{"formula": "amorphous InGaZnO4 cooled from the melt at 270 K/ps", "case": "Ga atom (bonded to 4 O at 1.82 to 1.89 Å) (the highest in coupling of 3 such), defect-free, quenched sample 6", "xc": "r2SCAN with semicore states", "remark": "such values missed their lab check; a learned potential made the glass", "quadrupole coupling C_Q of ⁷¹Ga [MHz]": 34.1}